Calculated properties

NiLaSrO₄ (space group I4mm, No. 107) / r2SCAN meta-GGA / theoretical density 6.42 g cm⁻³ / atomization energy per atom 5.76 eV atom⁻¹ / total density of states (TDOS) at E_F 0.07 per eV per atom